Simulation summary

With r2SCAN+U+rVV10, we obtain for YCrI₆ (C2, no. 5) a minimum chromium–iodine bond distance d_min of 2.76 Å and a minimum yttrium–iodine bond distance d_min of 3.00 Å.
With DFT-r2SCAN, we obtain for a random solid solution of GaAlO₃ (C2/m, no. 12) a ⟨d_NN(Ga–O)⟩ of 1.93 Å and a ⟨d_NN(Al–O)⟩ of 1.87 Å.
Calculations on Se on Zn's site in MgZnSe2 (R3m) with r2SCAN+rVV10 with HSE06 band edges yield a 300 K emission peak width (FWHM) for capture of a VBM hole by the -1 charge state of 0.49 eV.
Calculations on Sn2VF6 (C2/m) with r2SCAN+U+rVV10 yield a monolayer IP of 4.40 eV, a monolayer electron affinity of 2.62 eV, a vertical distance between the top and bottom atoms of a layer of 2.26 Å, a bulk interlayer spacing of 4.46 Å and a shortest distance between atoms in adjacent layers of 2.91 Å.